{"compound": "tetragonal BaSrCuO₂Se", "space_group": "No. 139", "method": "r2SCAN+rVV10", "near-Fermi-level density of states (DOS, window half-width ≈ 0.4 eV) [states/eV per atom]": 0.310, "enthalpy of mixing ΔH_mix from the P4/mmm end members Ba₂CuO₂Se and Sr₂CuO₂Se [meV atom⁻¹]": 16.76}
{"compound": "Y6AlCr2N3", "space_group": "C2/m", "method": "AM05", "remark": "not the ground state", "near-Fermi-level density of states (DOS, window half-width ≈ 0.4 eV) [states/eV per atom]": 0.690, "spin polarisation in the vicinity of the Fermi level [%]": 0.59, "largest single-site spin moment (m_max) [μ_B]": 3.983}
{"compound": "paramontroseite VO2", "space_group": "Pnma", "system": "+2.4% biaxial strain in the (010) plane, other dimensions held", "method": "r2SCAN+rVV10", "near-Fermi-level density of states (DOS, window half-width ≈ 0.4 eV) [states/eV per atom]": 0.417, "spin polarisation in the vicinity of the Fermi level [%]": 99.95, "largest single-site spin moment (m_max) [μ_B]": 0.928, "E(ε) − E(0) [meV atom⁻¹]": 6.863, "mean biaxial stress (tension positive) [GPa]": 4.264}
{"compound": "tetragonal ferrous sulfide", "space_group": "No. 129", "method": "vdW-DF-cx", "near-Fermi-level density of states (DOS, window half-width ≈ 0.4 eV) [states/eV per atom]": 0.695}